DFT results

O on N's site with added H near the interface of Al2O3 on GaN(0001), Al2O3/GaN interface 1, gallium-polar (0001) orientation of the GaN, 4.1 Å into the GaN | r2SCAN (remark: one site in one model; shallow levels aren't counted; the passivant doesn't stay bonded at the defect; its depth differs with its charge) | equilibrium charge state with E_F = E_VBM of GaN 2 e | stable charge state at the CBM of GaN 0.00 e